Simulation summary

With SCAN, we obtain for Sn2As2Te5 (P-3m1) a computed smallest valence-to-conduction band gap at the same k-point of 0.157 eV.